Relaxed structures from a DFT study of Gd on Al's site in Al7BN8 (Cm)

They can include metastable forms and reference structures, such as a clean host or a free molecule. Learned potentials proposed many of the starting structures, and made any amorphous part.

A periodic cell (Al41B6GdN48, charge +4, net moment 2 μB), relaxed in HSE06 with forces of up to 0.20 eV/Å left:
96
Lattice="9.7657 0 0.0055 4.8829 -9.1373 0.0027 -0.0177 0 -10.5579" pbc="T T T"
N 8.02 -3.08 -10.552
Al 9.984 -6.122 -10.477
Al 12.431 -7.652 -9.762
Al 2.51 -1.689 -9.81
N 10.535 -7.663 -9.691
N 5.521 -4.594 -9.655
Al 7.338 -1.563 -9.673
N 10.417 -1.496 -9.657
N 5.142 -7.702 -9.6
N 8.16 -6.155 -9.589
Al 2.522 -4.643 -9.65
N 10.418 -4.575 -9.597
N 5.461 -1.602 -9.634
Al 7.335 -4.361 -9.476
Gd 7.175 -8.286 -8.93
N 8.439 -6.498 -8.396
Al 10.504 -7.478 -7.889
Al 4.952 -4.544 -7.873
Al 9.795 -1.556 -7.898
Al 4.947 -1.484 -7.86
Al 4.714 -7.549 -7.798
N 12.625 -7.477 -7.766
N 3.072 -4.693 -7.8
Al 9.83 -4.499 -7.836
N 7.898 -1.577 -7.823
N 2.978 -1.349 -7.763
N 7.897 -4.165 -7.707
N 10.355 -9.072 -7.019
N 5.566 -6.113 -7.043
Al 2.482 -3.102 -6.971
N 5.679 -3.001 -7.013
N 10.425 -2.999 -6.985
B 7.329 -2.935 -6.96
N 0.851 -0.027 -7.01
B 12.23 -5.963 -6.91
N 10.663 -5.936 -6.939
Al 7.343 -5.725 -6.918
Al 7.336 -0.046 -6.94
B 2.274 -0.489 -6.688
N 12.761 -6.075 -5.405
N 7.842 -2.993 -5.39
N 2.929 -0.084 -5.421
Al 4.88 -6.081 -5.276
N 8.001 -6.095 -5.3
N 3.114 -3.062 -5.265
Al 4.989 -3.036 -5.261
Al 9.741 -3.03 -5.271
Al 4.86 -0.005 -5.29
N 12.867 -9.135 -5.247
Al 9.878 -6.075 -5.246
Al 0.07 -0.015 -5.217
Al 7.33 -7.61 -4.458
N 5.474 -7.595 -4.39
N 10.332 -7.635 -4.379
Al 12.225 -7.638 -4.376
N 5.503 -4.591 -4.384
Al 7.372 -4.556 -4.399
Al 2.464 -4.543 -4.375
N 5.46 -1.489 -4.372
N 10.367 -1.548 -4.354
N 10.343 -4.537 -4.348
Al 2.465 -1.641 -4.299
Al 7.338 -1.482 -4.342
Al 4.909 -7.673 -2.615
Al 9.826 -7.617 -2.594
N 7.873 -7.463 -2.591
N 7.879 -4.786 -2.552
Al 4.921 -4.551 -2.616
Al 9.828 -4.607 -2.577
N 3.012 -4.462 -2.554
Al 4.934 -1.554 -2.591
Al 9.821 -1.544 -2.584
N 12.772 -7.762 -2.545
N 3.019 -1.698 -2.514
N 7.904 -1.431 -2.531
B 7.202 -6.128 -2.23
N 5.751 -6.123 -1.804
B 2.453 -3.108 -1.767
B 7.312 -0.055 -1.766
N 5.693 -0.02 -1.784
N 10.373 -6.112 -1.689
Al 12.242 -6.11 -1.744
N 5.541 -3.073 -1.742
Al 7.364 -3.077 -1.718
N 10.581 -3.077 -1.742
N 0.652 -0.016 -1.746
Al 2.482 -0.023 -1.725
N 3.018 -3.17 -0.182
N 7.836 -0.095 -0.212
Al 9.692 -0.08 -0.076
Al 5.022 -6.121 -0.019
N 12.914 -6.087 -0.04
Al 4.902 -3.091 -0.036
Al 9.916 -3.077 0.005
N 3.207 -0.152 -0.049
Al 5.076 -0.046 -0.021

A periodic cell (Al41B6GdN48, charge +4), relaxed in DD-RSH-CAM with forces of up to 0.23 eV/Å left:
96
Lattice="9.7657 0 0.0055 4.8829 -9.1373 0.0027 -0.0177 0 -10.5579" pbc="T T T"
Al 10.018 -6.149 -10.497
N 8.014 -3.072 -10.547
Al 2.506 -1.712 -9.833
N 10.545 -7.685 -9.706
Al 12.411 -7.652 -9.743
Al 2.524 -4.654 -9.653
N 5.531 -4.604 -9.651
Al 7.341 -1.554 -9.671
N 10.423 -1.494 -9.655
N 5.202 -7.695 -9.598
N 10.409 -4.57 -9.605
N 5.464 -1.606 -9.637
N 8.365 -6.003 -9.471
Al 7.342 -4.342 -9.446
Gd 7.201 -8.347 -8.884
N 8.44 -6.559 -8.345
Al 10.323 -7.491 -7.925
Al 4.948 -4.547 -7.87
Al 4.954 -1.49 -7.861
Al 9.791 -1.546 -7.894
Al 4.733 -7.529 -7.806
N 12.652 -7.458 -7.77
N 3.061 -4.692 -7.81
Al 9.841 -4.458 -7.828
N 7.897 -1.552 -7.821
N 2.981 -1.357 -7.753
N 7.904 -4.145 -7.683
N 10.343 -9.071 -7.024
N 5.564 -6.1 -7.036
N 10.623 -5.954 -6.972
Al 2.484 -3.106 -6.967
N 5.674 -3.001 -7.01
N 10.431 -2.98 -6.974
B 7.331 -2.93 -6.952
N 0.859 -0.034 -7
Al 7.323 -0.006 -6.954
B 12.218 -6.003 -6.948
Al 7.35 -5.724 -6.934
B 2.274 -0.503 -6.667
N 12.74 -6.08 -5.422
N 7.84 -2.986 -5.378
N 2.928 -0.088 -5.411
N 12.856 -9.132 -5.256
Al 4.867 -6.082 -5.283
N 7.992 -6.093 -5.301
Al 9.868 -6.076 -5.254
N 3.11 -3.064 -5.262
Al 4.984 -3.036 -5.26
Al 9.737 -3.025 -5.264
Al 4.86 -0.01 -5.291
Al 0.057 -0.013 -5.218
Al 7.323 -7.605 -4.463
N 5.467 -7.594 -4.395
N 10.327 -7.635 -4.387
Al 12.219 -7.64 -4.384
N 5.494 -4.593 -4.387
Al 7.363 -4.558 -4.407
Al 2.459 -4.549 -4.386
N 10.341 -4.539 -4.358
N 5.457 -1.492 -4.373
N 10.363 -1.543 -4.351
Al 2.459 -1.647 -4.295
Al 7.334 -1.476 -4.345
N 12.776 -7.762 -2.552
Al 4.912 -7.675 -2.619
Al 9.828 -7.619 -2.603
N 7.871 -7.463 -2.592
N 7.877 -4.786 -2.556
Al 4.922 -4.552 -2.621
Al 9.827 -4.612 -2.587
N 3.013 -4.47 -2.562
Al 4.937 -1.56 -2.594
Al 9.818 -1.54 -2.583
N 3.02 -1.701 -2.515
N 7.903 -1.431 -2.53
B 7.199 -6.126 -2.235
N 5.749 -6.124 -1.805
B 2.451 -3.118 -1.776
B 7.316 -0.054 -1.765
N 5.692 -0.024 -1.787
N 10.383 -6.115 -1.706
Al 12.249 -6.116 -1.749
N 5.539 -3.077 -1.742
Al 7.361 -3.077 -1.714
N 10.575 -3.08 -1.746
N 0.653 -0.015 -1.745
Al 2.478 -0.026 -1.728
N 3.023 -3.19 -0.187
N 7.849 -0.085 -0.203
Al 9.702 -0.066 -0.072
Al 5.021 -6.124 -0.017
N 12.912 -6.099 -0.038
Al 4.912 -3.1 -0.034
Al 9.904 -3.069 -0.002
N 3.201 -0.16 -0.049
Al 5.077 -0.059 -0.029

A periodic cell (Al41B6GdN48, charge +3, net moment 1 μB), relaxed in DD-RSH-CAM with forces of up to 0.29 eV/Å left:
96
Lattice="9.7657 0 0.0055 4.8829 -9.1373 0.0027 -0.0177 0 -10.5579" pbc="T T T"
N 8.011 -3.099 -10.538
Al 9.889 -3.093 -10.545
Al 9.923 -6.143 -10.442
Al 2.502 -1.698 -9.811
N 10.549 -7.68 -9.688
Al 12.409 -7.645 -9.717
N 5.52 -4.593 -9.65
Al 7.344 -1.575 -9.663
N 10.409 -1.505 -9.659
N 5.169 -7.7 -9.608
Al 2.525 -4.654 -9.647
N 10.435 -4.575 -9.593
N 5.469 -1.608 -9.63
N 8.231 -6.103 -9.534
Al 7.354 -4.419 -9.456
Gd 7.217 -8.272 -8.971
N 8.482 -6.572 -8.258
Al 10.226 -7.444 -7.917
Al 4.962 -4.545 -7.869
Al 9.79 -1.558 -7.896
Al 4.956 -1.476 -7.858
Al 4.759 -7.532 -7.804
N 12.69 -7.45 -7.752
N 3.081 -4.69 -7.801
Al 9.819 -4.517 -7.837
N 7.895 -1.542 -7.814
N 2.981 -1.357 -7.767
N 7.889 -4.139 -7.689
N 10.34 -9.051 -7.025
Al 12.203 -9.115 -6.96
N 5.586 -6.096 -7.032
Al 7.389 -5.745 -6.956
Al 2.477 -3.119 -6.971
N 5.673 -2.989 -7.005
N 10.421 -3.007 -6.986
B 7.325 -2.922 -6.961
N 0.861 -0.033 -7.013
N 10.681 -5.957 -6.942
B 12.239 -6.012 -6.929
B 2.276 -0.494 -6.696
N 12.769 -6.08 -5.39
N 7.842 -2.984 -5.375
N 2.931 -0.091 -5.422
N 12.854 -9.13 -5.255
Al 4.885 -6.081 -5.284
N 8.002 -6.087 -5.294
Al 9.884 -6.075 -5.25
N 3.107 -3.067 -5.264
Al 4.983 -3.033 -5.261
Al 9.738 -3.035 -5.272
Al 4.865 -0.003 -5.292
Al 0.059 -0.015 -5.225
Al 7.329 -7.605 -4.472
N 5.474 -7.6 -4.393
N 10.334 -7.634 -4.37
Al 12.228 -7.637 -4.373
Al 2.467 -4.552 -4.375
N 5.497 -4.587 -4.383
Al 7.365 -4.557 -4.413
N 5.459 -1.489 -4.372
N 10.36 -1.548 -4.356
N 10.347 -4.539 -4.343
Al 2.458 -1.646 -4.306
Al 7.338 -1.476 -4.345
Al 4.912 -7.678 -2.616
Al 9.827 -7.615 -2.585
N 7.867 -7.468 -2.598
N 7.874 -4.787 -2.559
Al 4.919 -4.554 -2.616
Al 9.828 -4.62 -2.572
N 3.01 -4.474 -2.551
Al 4.934 -1.558 -2.592
Al 9.82 -1.549 -2.583
N 12.776 -7.762 -2.54
N 3.018 -1.703 -2.529
N 7.905 -1.438 -2.528
B 7.194 -6.129 -2.239
N 5.746 -6.126 -1.808
B 2.45 -3.118 -1.758
B 7.315 -0.055 -1.753
N 5.696 -0.026 -1.786
N 10.367 -6.118 -1.668
Al 12.233 -6.117 -1.721
N 5.538 -3.075 -1.741
Al 7.361 -3.084 -1.704
N 10.575 -3.084 -1.738
N 0.65 -0.023 -1.745
Al 2.48 -0.036 -1.73
N 3.021 -3.175 -0.182
N 7.839 -0.091 -0.197
N 3.227 -0.19 -0.073
Al 9.69 -0.074 -0.069
Al 5.018 -6.121 -0.008
N 12.919 -6.099 -0.029
Al 4.909 -3.098 -0.028
Al 5.096 -0.056 -0.02

A periodic cell (Al41B6GdN48, charge +2), relaxed in DD-RSH-CAM with forces of up to 0.29 eV/Å left:
96
Lattice="9.7657 0 0.0055 4.8829 -9.1373 0.0027 -0.0177 0 -10.5579" pbc="T T T"
N 8.011 -3.098 -10.546
Al 9.89 -3.1 -10.534
Al 9.84 -6.137 -10.42
Al 2.497 -1.664 -9.786
N 10.557 -7.668 -9.691
Al 12.421 -7.633 -9.709
N 8.109 -6.164 -9.676
N 5.513 -4.575 -9.659
Al 7.346 -1.583 -9.662
N 10.399 -1.511 -9.662
N 5.137 -7.698 -9.615
Al 2.515 -4.652 -9.64
N 10.431 -4.584 -9.589
N 5.473 -1.6 -9.629
Al 7.367 -4.463 -9.491
Gd 7.258 -8.149 -9.051
N 8.541 -6.53 -8.229
Al 10.195 -7.413 -7.921
Al 4.981 -4.54 -7.874
Al 9.79 -1.573 -7.899
Al 4.947 -1.463 -7.861
Al 4.78 -7.549 -7.807
N 3.101 -4.691 -7.8
Al 9.769 -4.6 -7.846
N 7.893 -1.532 -7.815
N 2.979 -1.365 -7.774
N 12.716 -7.451 -7.742
N 7.855 -4.127 -7.705
Al 12.204 -9.101 -6.966
N 10.342 -9.037 -7.03
N 5.598 -6.099 -7.036
Al 7.412 -5.762 -6.985
Al 2.462 -3.133 -6.98
N 5.663 -2.972 -7.004
N 10.402 -3.044 -7.002
B 7.312 -2.917 -6.981
N 0.859 -0.035 -7.016
N 10.73 -5.965 -6.914
B 12.258 -6.018 -6.914
B 2.28 -0.481 -6.727
N 12.793 -6.081 -5.368
N 7.843 -2.982 -5.376
N 2.934 -0.088 -5.434
Al 9.751 -9.133 -5.297
N 12.856 -9.127 -5.253
Al 4.902 -6.08 -5.289
N 8.013 -6.081 -5.301
N 3.102 -3.067 -5.268
Al 4.978 -3.029 -5.266
Al 9.739 -3.042 -5.284
Al 9.898 -6.074 -5.249
Al 0.063 -0.014 -5.234
Al 7.34 -7.602 -4.482
N 5.484 -7.601 -4.393
N 10.338 -7.633 -4.363
Al 12.235 -7.633 -4.367
Al 2.471 -4.552 -4.369
N 5.499 -4.581 -4.382
Al 7.368 -4.554 -4.424
N 5.457 -1.484 -4.374
N 10.359 -1.549 -4.362
N 10.351 -4.538 -4.336
Al 2.457 -1.638 -4.32
Al 7.338 -1.476 -4.35
Al 4.916 -7.673 -2.614
Al 9.828 -7.609 -2.578
N 7.869 -7.467 -2.605
N 7.873 -4.783 -2.563
Al 4.918 -4.551 -2.613
Al 9.826 -4.62 -2.566
Al 4.933 -1.551 -2.592
Al 9.822 -1.549 -2.584
N 12.779 -7.756 -2.535
N 3.009 -4.471 -2.542
N 3.017 -1.697 -2.54
N 7.907 -1.438 -2.534
B 7.197 -6.127 -2.237
N 5.748 -6.122 -1.811
N 5.701 -0.022 -1.788
N 10.357 -6.114 -1.655
Al 12.221 -6.114 -1.704
B 2.447 -3.112 -1.746
N 5.534 -3.069 -1.74
Al 7.36 -3.081 -1.705
N 10.573 -3.08 -1.736
B 7.318 -0.051 -1.748
N 0.652 -0.021 -1.744
Al 2.485 -0.035 -1.732
N 3.008 -3.156 -0.172
N 7.838 -0.092 -0.199
N 3.246 -0.198 -0.092
Al 9.692 -0.075 -0.061
Al 5.027 -6.112 -0.001
N 12.927 -6.086 -0.029
Al 4.898 -3.086 -0.022
Al 5.105 -0.045 -0.017

A periodic cell (Al41B6GdN48), relaxed in DD-RSH-CAM with forces of up to 0.19 eV/Å left:
96
Lattice="9.7657 0 0.0055 4.8829 -9.1373 0.0027 -0.0177 0 -10.5579" pbc="T T T"
Al 4.903 -6.072 -10.55
N 8.022 -2.996 -10.542
Al 9.893 -3.035 -10.539
Al 7.374 -4.479 -9.674
Al 2.512 -1.579 -9.68
Gd 7.423 -7.668 -9.616
N 5.191 -7.642 -9.631
N 10.284 -7.591 -9.628
Al 12.247 -7.583 -9.641
Al 2.471 -4.607 -9.642
N 5.487 -4.561 -9.643
N 10.371 -4.573 -9.625
N 5.518 -1.583 -9.621
Al 7.373 -1.554 -9.629
N 10.39 -1.48 -9.645
Al 4.962 -4.589 -7.861
Al 9.834 -4.554 -7.853
Al 4.958 -1.528 -7.858
Al 9.87 -1.519 -7.856
Al 4.856 -7.597 -7.822
Al 9.898 -7.637 -7.774
N 12.725 -7.485 -7.762
N 3.04 -4.71 -7.805
N 7.918 -4.464 -7.807
N 7.943 -1.649 -7.798
N 3.048 -1.407 -7.816
N 8.026 -7.765 -7.48
N 5.715 -9.111 -7.001
N 5.544 -6.104 -6.995
N 10.592 -6.07 -6.99
B 12.201 -6.092 -6.975
Al 2.506 -3.053 -7
N 5.718 -3.058 -7.017
B 7.338 -3.044 -6.991
N 10.432 -3.042 -7.001
N 5.562 -0.044 -6.969
Al 7.384 -0.027 -6.959
B 7.371 -9.091 -6.885
Al 7.389 -6.084 -6.899
N 12.749 -6.098 -5.397
N 7.863 -3.041 -5.422
Al 4.88 -6.094 -5.272
N 3.137 -3.063 -5.28
Al 5.01 -3.049 -5.267
Al 9.761 -3.048 -5.291
N 2.971 -0.042 -5.326
Al 4.873 -0.017 -5.264
N 8.013 -6.066 -5.19
Al 9.887 -6.087 -5.239
Al 0.138 0 -5.247
N 8.028 -0.001 -5.247
Al 12.262 -7.651 -4.365
N 5.503 -7.587 -4.351
N 10.379 -7.644 -4.365
N 5.487 -4.59 -4.363
Al 7.363 -4.57 -4.368
Al 2.499 -4.543 -4.383
N 10.388 -4.535 -4.366
Al 2.481 -1.602 -4.373
N 10.369 -1.559 -4.358
N 5.505 -1.513 -4.358
Al 7.382 -1.49 -4.37
Al 7.383 -7.581 -4.337
Al 4.977 -7.62 -2.572
Al 9.837 -7.609 -2.587
N 7.917 -4.64 -2.567
Al 9.835 -4.57 -2.598
Al 4.958 -4.55 -2.584
N 3.033 -1.716 -2.567
Al 4.951 -1.549 -2.589
Al 9.845 -1.516 -2.581
N 12.82 -7.745 -2.523
N 7.927 -7.499 -2.508
N 3.043 -4.451 -2.541
N 7.931 -1.386 -2.529
N 10.437 -6.089 -1.759
Al 2.518 -0.069 -1.767
N 5.73 -0.006 -1.778
B 7.333 -0.007 -1.751
N 5.706 -6.073 -1.724
Al 12.262 -6.094 -1.733
B 7.362 -5.991 -1.729
B 2.463 -3.077 -1.747
N 10.596 -3.054 -1.738
N 5.552 -3.043 -1.713
Al 7.391 -3.021 -1.705
N 0.671 -0.004 -1.709
N 7.947 -5.872 -0.275
N 2.991 -3.112 -0.142
N 3.269 -0.251 -0.131
N 7.802 -0.011 -0.14
N 12.824 -6.082 0.005
Al 9.812 -6.036 -0.043
Al 4.885 -3.056 -0.003
Al 5.1 -0.059 -0.016
Al 9.686 -0.022 -0.018

A periodic cell (Al41B6GdN48, charge -1, net moment 1 μB), relaxed in DD-RSH-CAM:
96
Lattice="9.7657 0 0.0055 4.8829 -9.1373 0.0027 -0.0177 0 -10.5579" pbc="T T T"
Al 4.887 -3.065 -10.552
Al 4.921 -6.08 -10.538
N 12.819 -6.104 -10.545
Al 9.901 -3.05 -10.53
N 8.039 -3.041 -10.525
Al 2.544 -1.661 -9.752
N 5.593 -1.595 -9.655
N 5.204 -7.649 -9.611
N 10.295 -7.626 -9.614
Al 12.248 -7.605 -9.633
Al 2.485 -4.622 -9.636
N 5.493 -4.57 -9.627
Al 7.409 -4.55 -9.62
N 10.386 -4.578 -9.617
Al 7.426 -1.571 -9.623
N 10.412 -1.485 -9.645
Gd 7.441 -7.676 -9.546
N 3.186 -1.865 -8.078
Al 9.809 -4.574 -7.852
Al 4.972 -1.6 -7.91
Al 4.843 -7.576 -7.813
Al 9.857 -7.633 -7.765
N 3.033 -4.827 -7.782
Al 4.958 -4.578 -7.85
N 7.99 -1.596 -7.789
Al 9.927 -1.52 -7.84
N 12.723 -7.514 -7.748
N 7.912 -4.315 -7.724
N 7.981 -7.814 -7.371
N 5.559 -6.095 -6.993
N 10.589 -6.09 -6.974
B 12.209 -6.119 -6.989
Al 7.423 -6.018 -6.971
Al 2.519 -3.16 -7.034
N 5.75 -3.058 -6.993
N 10.442 -3.059 -6.985
B 7.359 -3.039 -6.963
N 5.521 -0.073 -6.987
Al 7.356 -0.035 -6.958
N 5.733 -9.068 -6.923
B 7.229 -8.786 -6.615
N 12.757 -6.114 -5.385
N 7.869 -3.011 -5.377
Al 4.887 -6.086 -5.271
N 3.128 -3.068 -5.289
Al 9.76 -3.053 -5.282
Al 5.003 -3.04 -5.271
N 2.932 -0.007 -5.265
Al 4.857 -0.011 -5.274
Al 4.971 -9.135 -5.193
Al 9.877 -6.086 -5.235
N 8.002 -6.047 -5.21
N 7.995 0 -5.23
N 10.366 -7.644 -4.359
Al 12.249 -7.645 -4.353
Al 2.499 -4.557 -4.39
N 5.488 -4.582 -4.363
Al 7.362 -4.552 -4.374
N 10.388 -4.543 -4.355
Al 2.462 -1.615 -4.369
N 5.482 -1.502 -4.354
N 5.493 -7.578 -4.332
Al 7.372 -7.527 -4.291
N 10.356 -1.559 -4.345
Al 7.365 -1.489 -4.343
Al 4.963 -7.621 -2.557
Al 9.838 -7.615 -2.57
Al 4.952 -4.557 -2.587
N 7.913 -4.649 -2.576
Al 9.83 -4.588 -2.584
N 3.039 -4.479 -2.562
N 3.03 -1.726 -2.577
Al 4.945 -1.555 -2.579
Al 9.846 -1.528 -2.563
N 12.813 -7.754 -2.517
N 7.931 -7.508 -2.508
N 7.932 -1.396 -2.509
B 2.476 -3.118 -1.752
Al 2.526 -0.074 -1.762
N 5.739 -0.013 -1.774
N 5.692 -6.078 -1.728
N 10.429 -6.099 -1.726
Al 12.256 -6.105 -1.717
B 7.358 -5.995 -1.73
N 5.555 -3.055 -1.718
N 10.591 -3.068 -1.738
Al 7.394 -3.044 -1.684
N 0.677 -0.006 -1.706
B 7.341 -0.021 -1.736
N 7.914 -5.906 -0.321
N 3.001 -3.168 -0.233
N 3.291 -0.269 -0.138
N 7.831 -0.019 -0.147
Al 9.769 -6.058 0.006
Al 5.113 -0.081 -0.009
Al 9.71 -0.026 -0.006

A periodic cell (Al41B6GdN48, charge -2), relaxed in DD-RSH-CAM with forces of up to 0.32 eV/Å left:
96
Lattice="9.7657 0 0.0055 4.8829 -9.1373 0.0027 -0.0177 0 -10.5579" pbc="T T T"
Al 4.935 -6.078 -10.536
Al 9.726 -6.058 -10.514
N 12.832 -6.104 -10.541
Al 4.901 -3.072 -10.546
N 8.037 -3.071 -10.507
Al 9.898 -3.057 -10.524
Al 2.546 -1.655 -9.759
N 5.203 -7.652 -9.61
N 10.323 -7.638 -9.62
Al 12.259 -7.607 -9.626
Al 2.497 -4.62 -9.629
N 5.505 -4.573 -9.624
Al 7.452 -4.628 -9.562
N 10.408 -4.568 -9.619
N 5.594 -1.597 -9.649
Al 7.428 -1.587 -9.614
N 10.41 -1.488 -9.645
Gd 7.444 -7.65 -9.534
N 3.179 -1.879 -8.085
Al 9.749 -4.617 -7.871
Al 4.958 -1.577 -7.905
Al 4.859 -7.576 -7.805
Al 9.807 -7.585 -7.784
N 3.051 -4.823 -7.777
Al 4.983 -4.57 -7.844
N 7.985 -1.549 -7.785
Al 9.915 -1.531 -7.836
N 12.74 -7.501 -7.741
N 7.879 -4.197 -7.671
N 7.959 -7.904 -7.369
Al 7.48 -6.011 -7.095
N 5.584 -6.094 -7.001
N 10.623 -6.088 -6.963
B 12.223 -6.115 -6.988
Al 2.505 -3.171 -7.038
N 10.428 -3.082 -6.994
N 5.728 -3.023 -6.978
N 5.512 -0.041 -6.995
Al 7.345 -0.004 -6.955
N 5.708 -9.093 -6.911
B 7.346 -2.983 -6.94
B 7.212 -8.833 -6.608
N 12.775 -6.111 -5.373
N 7.864 -2.98 -5.352
Al 4.907 -6.084 -5.286
N 8.005 -6.048 -5.266
N 3.118 -3.071 -5.287
Al 9.755 -3.055 -5.288
Al 4.992 -3.028 -5.266
Al 4.851 -0.002 -5.282
N 12.866 -9.129 -5.217
Al 9.877 -6.084 -5.247
Al 0.076 -0.003 -5.191
N 2.926 -0.029 -5.246
N 10.366 -7.638 -4.355
Al 2.497 -4.56 -4.389
N 5.488 -4.576 -4.37
Al 7.366 -4.555 -4.41
N 10.386 -4.545 -4.352
Al 2.454 -1.624 -4.359
N 5.494 -7.581 -4.339
Al 12.248 -7.635 -4.347
Al 7.376 -7.525 -4.33
N 10.349 -1.564 -4.338
N 5.471 -1.492 -4.344
Al 7.354 -1.478 -4.327
Al 4.966 -7.622 -2.563
Al 9.836 -7.612 -2.567
Al 4.953 -4.557 -2.593
N 7.911 -4.649 -2.607
Al 9.827 -4.596 -2.58
N 3.038 -4.481 -2.56
N 3.027 -1.733 -2.571
Al 4.942 -1.554 -2.569
Al 9.843 -1.534 -2.557
N 12.816 -7.752 -2.512
N 7.93 -7.521 -2.544
N 7.93 -1.401 -2.496
B 7.357 -5.999 -1.764
Al 2.531 -0.069 -1.761
N 5.744 -0.014 -1.773
N 5.685 -6.079 -1.744
N 10.425 -6.102 -1.709
Al 12.252 -6.106 -1.705
B 2.482 -3.119 -1.747
N 5.558 -3.058 -1.719
Al 7.398 -3.065 -1.67
N 10.591 -3.072 -1.734
N 0.68 -0.008 -1.71
B 7.345 -0.029 -1.726
N 7.905 -5.916 -0.382
N 3.012 -3.167 -0.233
N 3.305 -0.266 -0.143
N 7.84 -0.029 -0.146
Al 5.122 -0.081 -0.005
Al 9.716 -0.027 -0.004

A periodic cell (Al41B6GdN48, charge -3, net moment 1 μB), relaxed in DD-RSH-CAM with forces of up to 0.36 eV/Å left:
96
Lattice="9.7657 0 0.0055 4.8829 -9.1373 0.0027 -0.0177 0 -10.5579" pbc="T T T"
Al 9.755 -6.048 -10.55
Al 4.9 -3.073 -10.544
N 8.018 -3.056 -10.501
Al 9.887 -3.037 -10.528
Al 12.273 -7.591 -9.666
Al 2.486 -4.606 -9.665
Al 2.523 -1.557 -9.664
N 5.184 -7.64 -9.635
Gd 7.424 -7.582 -9.572
N 10.343 -7.621 -9.648
N 5.525 -4.578 -9.64
Al 7.469 -4.625 -9.568
N 10.4 -4.554 -9.638
N 5.519 -1.591 -9.604
Al 7.379 -1.589 -9.597
N 10.394 -1.481 -9.635
Al 5.004 -4.572 -7.859
Al 9.734 -4.614 -7.887
Al 4.881 -7.594 -7.819
Al 9.802 -7.569 -7.818
N 12.754 -7.47 -7.793
N 3.071 -4.702 -7.843
N 7.937 -1.555 -7.772
N 3.036 -1.464 -7.797
Al 4.94 -1.496 -7.84
Al 9.853 -1.538 -7.841
N 7.86 -4.186 -7.675
N 7.973 -7.924 -7.435
Al 7.489 -6.056 -7.103
N 10.43 -9.128 -6.978
N 5.59 -6.098 -7.014
N 10.625 -6.068 -7
B 12.232 -6.091 -7.017
Al 2.494 -3.104 -6.991
N 10.418 -3.077 -7.008
N 5.682 -3 -6.987
B 7.342 -2.956 -6.953
N 0.804 -0.012 -6.986
Al 12.252 -9.091 -6.944
B 2.482 -0.026 -6.873
N 12.775 -6.091 -5.526
N 7.867 -2.97 -5.366
Al 9.762 -9.133 -5.265
Al 4.896 -6.09 -5.291
N 8.028 -6.058 -5.286
Al 9.906 -6.083 -5.262
N 3.117 -3.1 -5.252
Al 9.767 -3.056 -5.288
Al 4.989 -3.031 -5.256
N 2.976 -0.092 -5.297
N 12.893 -9.093 -5.211
Al 0.119 -0.007 -5.242
N 5.516 -7.596 -4.37
Al 7.4 -7.58 -4.41
N 10.397 -7.629 -4.361
N 5.499 -4.576 -4.38
Al 7.377 -4.563 -4.43
N 10.403 -4.544 -4.359
Al 12.303 -7.553 -4.31
Al 2.535 -4.632 -4.334
Al 2.479 -1.628 -4.344
N 10.365 -1.562 -4.344
N 5.495 -1.498 -4.341
Al 7.378 -1.456 -4.332
Al 4.948 -7.612 -2.593
Al 9.857 -7.608 -2.582
N 7.942 -7.516 -2.581
Al 4.931 -4.568 -2.602
N 7.927 -4.644 -2.63
Al 9.851 -4.583 -2.589
Al 4.951 -1.554 -2.568
Al 9.843 -1.517 -2.565
N 3.03 -4.327 -2.47
N 3.035 -1.684 -2.544
N 7.935 -1.434 -2.497
N 12.809 -7.884 -2.443
N 5.704 -6.08 -1.755
Al 12.295 -6.099 -1.82
B 7.381 -5.997 -1.798
Al 2.531 -0.034 -1.758
N 5.73 -0.029 -1.763
N 5.563 -9.131 -1.71
N 10.451 -6.094 -1.736
N 5.558 -3.064 -1.713
Al 7.401 -3.078 -1.68
B 2.487 -3.047 -1.719
N 10.587 -3.039 -1.723
B 7.353 -0.048 -1.72
N 7.943 -5.889 -0.419
N 3.015 -3.083 -0.118
N 3.283 -0.226 -0.118
N 7.821 -0.06 -0.115
Al 4.939 -6.069 -0.007
N 12.842 -6.08 -0.039
Al 5.103 -0.063 -0.003
Al 9.701 -0.024 -0.012
